formula, symmetry, method, volume [Å³ per atom]
Mn3Ga2O8, "C2/m, no. 12", r2SCAN+U, 11
TbFeSi2, P21/m, r²SCAN, 16